Computed values

Compound  Symmetry  System  Method  Remark  Result
Mg<sub>2</sub>CdO<sub>3</sub>  P-3m1  -  derived from first-order quasi-harmonic phonons in HSE06 (with r2SCAN's k-mesh correction)  -  absolute difference between the HSE06 mean linear thermal expansion coefficient at room temperature and 17 × 10⁻⁶/K 4.88 ppm/K
Ca<sub>3</sub>Cu<sub>2</sub>O<sub>5</sub>  Immm  -  r2SCAN+U  without scattering by spins  κ<sub>ph</sub>,a (300 K, r2SCAN+U BTE) 7.49 W m⁻¹ K⁻¹; b-axis κ<sub>L</sub> at room temperature from the phonon BTE with r2SCAN+U 8.74 W m⁻¹ K⁻¹; c-axis lattice thermal conductivity at room temperature from the Boltzmann transport equation with r2SCAN+U 6.03 W m⁻¹ K⁻¹; lattice thermal conductivity along the most conductive direction at room temperature (BTE, r2SCAN+U) 8.74 W m⁻¹ K⁻¹; κ<sub>l</sub>,avg (300 K, isotopically pure, BTE, r²SCAN+U) 7.49 W m⁻¹ K⁻¹
Ca4Au5Ge3  P-6m2  (11-21) surface  r²SCAN  -  specific surface energy 0.83 J/m^2
Zr<sub>4</sub>CuAs  I422  -  r²SCAN  -  line resistivity at 8 nm linewidth and 300 K (square cross-section, r2SCAN) 48.8 uOhm cm